compound & space group & functional & electron DOS effective mass [m0] & conduction-band effective DOS at 300 K [per cm³] & spacing of the two lowest CBs [eV] & hole effective mass m$_{h}$* [m0] & hole DOS mass m$_{dh}$ [m0] & effective density of states for holes at T = 300 K [per cm³] \\
\hline
Rb2CdPH & P21/m & r²SCAN+rVV10 & 0.63 & 1.2e+19 & 0.38 & 2.4 & 6.6 & 4.3e+20 \\